DFT results

perovskite-type SrTiO3 in which bismuth replaces 1 of the strontium atoms and scandium replaces 1 of the titanium atoms in 8 formula units (one quasi-random cell, stress-free, space group R3, pseudocubic axes a ≤ b ≤ c, single domain at 0 K and fixed strain) was studied in r²SCAN+rVV10 with PBEsol's Born charges and ε∞ (remark: this method missed its lab check; the cell is polar, so this may be a frozen ferroelectric's response; omits the quantum motion that keeps real SrTiO3 non-polar), where its average static dielectric constant equals 70.6, its static dielectric constant ε0 in the a direction equals 70.6, its static dielectric tensor component εbb equals 70.6 and its static dielectric constant along c equals 70.6. rock-salt MgO with 1 Ti in place of Mg and 2 Li in place of Mg in a 16 f.u. cell (most stable configuration found, fully relaxed (zero stress), space group I4/mmm, a ≤ b ≤ c in pseudocubic setting, single domain, clamped, 0 K) was studied in DFT-LDA (remark: the same calculation in r2SCAN+rVV10 missed its lab check; r2SCAN+rVV10 misses the rise in permittivity seen in real (Be,Mg)O films), where its average static dielectric constant equals 12.7, its static dielectric constant ε0 in the a direction equals 12.5, its static dielectric tensor component εbb equals 12.8 and its static dielectric constant along c equals 12.8. Within HSE06 hybrid DFT, P21/c HfO2 co-doped with 12.5% Gd on the cation sublattice and 6.25% F on the anion sublattice (fully relaxed, single Hf28Gd4O60F4 SQS) is found to have a mean strain-clamped static permittivity, electronic plus ionic of 16.6, a lowest eigenvalue of the clamped static dielectric tensor of 14.5, an intermediate principal value of the clamped static dielectric tensor of 17.3 and a largest principal static relative permittivity ε^S of 18.2. Within GGA-PBEsol, yttrium- and tungsten-doped TiO2 anatase (2 Y and 1 W in place of titanium in 16 formula units) (lowest-energy config. found, stress = 0, SG P1, ideal anatase axes, a ≤ b, single domain, const. strain, T = 0 K) (remark: the same calculation in r2SCAN+rVV10 missed its lab check; the cell is polar, so this may be a frozen ferroelectric's response) is found to have an average static dielectric constant of 41.9, a static dielectric constant ε0 in the a direction of 49.8, a static dielectric tensor component εbb of 52.6 and a static dielectric constant along c of 23.4. Within HSE06 hybrid DFT, tetragonal (P42/nmc) Hf0.5Zr0.5O2 with Pr on 12.5% of the cation sites and compensating vacancies on 3.12% of the O sites (stress-free, one quasi-random Hf14Zr14Pr4O62 cell) (remark: the same calculation in r2SCAN+rVV10 missed its lab check) is found to have a mean strain-clamped static permittivity, electronic plus ionic of 49.2, a lowest eigenvalue of the clamped static dielectric tensor of 25.8, an intermediate principal value of the clamped static dielectric tensor of 42.2 and a largest principal static relative permittivity ε^S of 79.6. Within r²SCAN+rVV10 with PBEsol's Born charges and ε∞, a rutile TiO2/HfO2 (101) superlattice (1 and 3 cation planes in turn, stress-free, space group Pc, the ideal rutile cell's axes, single domain at 0 K and fixed strain) (remark: this method missed its lab check; the cell is polar, so this may be a frozen ferroelectric's response; undoped rutile TiO2 comes out much too soft) is found to have an average static dielectric constant of 32.3, an out-of-plane static relative permittivity of 33.1, a static dielectric constant ε0 in the a direction of 28.4, a static dielectric tensor component εbb of 35.0 and a static dielectric constant along c of 33.5. a (001) superlattice of perovskite CaTiO3 and CaHfO3 (1 and 1 cation planes in turn, stress-free, space group P21, pseudocubic axes a ≤ b, single domain at 0 K and fixed strain) was studied in GGA-PBEsol (remark: the same calculation in r2SCAN+rVV10 missed its lab check; the cell is polar, so this may be a frozen ferroelectric's response; r2SCAN+rVV10 overestimates undoped CaTiO3's permittivity), where its average static dielectric constant equals 44.5, its out-of-plane static relative permittivity equals 42.2, its static dielectric constant ε0 in the a direction equals 53.0, its static dielectric tensor component εbb equals 38.4 and its static dielectric constant along c equals 42.2. polar orthorhombic (Pca21) Hf0.25Zr0.75O2 with Ti on 6.25% of the cation sites (fully relaxed, single Zr23Hf7Ti2O64 SQS) was studied in GGA-PBEsol, where its mean strain-clamped static permittivity, electronic plus ionic equals 27.9, its clamped static relative permittivity along a (long axis) equals 23.7, its low-frequency dielectric constant along [010], clamped cell equals 31.0 and its clamped static relative permittivity along the polar axis c equals 29.0. tetragonal (P42/nmc) Hf0.5Zr0.5O2 with Mg on 6.25% of the cation sites and W on 6.25% of the cation sites (stress-free, one quasi-random Hf14Zr14Mg2W2O64 cell) was studied in HSE06 hybrid DFT (remark: the same calculation in r2SCAN+rVV10 missed its lab check; the tetragonal cell is distorted, and is tetragonal only on average), where its mean strain-clamped static permittivity, electronic plus ionic equals 43.7, its lowest eigenvalue of the clamped static dielectric tensor equals 19.4, its intermediate principal value of the clamped static dielectric tensor equals 45.4 and its largest principal static relative permittivity ε^S equals 66.4. Within GGA-PBEsol, defective SrZrO3 in the perovskite structure with 1 O vacancy and 2 Sr-site Na per 8 f.u. (minimum-energy configuration among those sampled, fully optimized, Pm symmetry, a ≤ b ≤ c in pseudocubic notation, monodomain, clamped-cell response at 0 K) (remark: the same calculation in r2SCAN+rVV10 missed its lab check; the cell is polar, so this may be a frozen ferroelectric's response) is found to have an average static dielectric constant of 35.2, a static dielectric constant ε0 in the a direction of 35.3, a static dielectric tensor component εbb of 32.7 and a static dielectric constant along c of 37.7. Within HSE06 hybrid DFT, Ca-doped polar orthorhombic Hf0.75Zr0.25O2 (Pca2₁) with Ca on 3.12% of cation sites and charge-compensating vacancies on 1.56% of O sites (fully relaxed, single Hf23Zr8CaO63 SQS) is found to have a mean strain-clamped static permittivity, electronic plus ionic of 21.7, a clamped static relative permittivity along a (long axis) of 19.1, a low-frequency dielectric constant along [010], clamped cell of 22.9 and a clamped static relative permittivity along the polar axis c of 23.1. Within r2SCAN meta-GGA, polar orthorhombic (Pca21) HfO2 with Lu on 6.25% of the cation sites and compensating vacancies on 1.56% of the O sites ((001) film at -2% biaxial strain, one quasi-random Hf30Lu2O63 cell) (remark: not checked against measurements) is found to have a mean strain-clamped static permittivity, electronic plus ionic of 19.9, a through-thickness static dielectric constant at fixed strain of 21.4, a mean high-frequency relative permittivity of 4.67, a clamped static relative permittivity along a (long axis) of 17.6, a low-frequency dielectric constant along [010], clamped cell of 20.6 and a clamped static relative permittivity along the polar axis c of 21.4. La-P co-doped m-HfO2 (P21/c), 3.12 cat% La and 3.12 cat% P (fully relaxed, single Hf30LaPO64 SQS) was studied in DFT-LDA, where its mean strain-clamped static permittivity, electronic plus ionic equals 17.6, its lowest eigenvalue of the clamped static dielectric tensor equals 14.9, its intermediate principal value of the clamped static dielectric tensor equals 18.1 and its largest principal static relative permittivity ε^S equals 19.9. Within DFT-LDA, (La, Sc) co-doped Ruddlesden-Popper Sr5Ti4O13 (2 La on Sr sites and 2 Sc on Ti sites per 2 formula units) (lowest-energy arrangement found, stress-free, space group P-1, axes of the ideal Ruddlesden-Popper cell with a ≤ b, single domain at 0 K, clamped strain) (remark: the same calculation in r2SCAN+rVV10 missed its lab check) is found to have an average static dielectric constant of 72.6, a static dielectric constant ε0 in the a direction of 99.4, a static dielectric tensor component εbb of 88.3 and a static dielectric constant along c of 30.0.